First-principles data

compound	symmetry	functional	layer thickness d (between outermost atomic centres) [Å]	d_interlayer (bulk) [Å]	nearest atom-pair distance across the interlayer gap [Å]
P₂Se₃	No. 14	r2SCAN+rVV10	2.68	4.98	3.39
NaCrP₂Se₆	No. 5	r2SCAN+rVV10	3.41	6.77	3.85